Calculated properties

Within PBE0-1/3, a vanadium substitutional on tin in SnAg2SrS3Se [P1] (1 out of 4) is found to have a calculated energy gap between occupied and unoccupied states of 2.035 eV, a net spin magnetic moment per cell of 1 μB and a maximum spin magnetic moment on a single atom of 1.033 μB.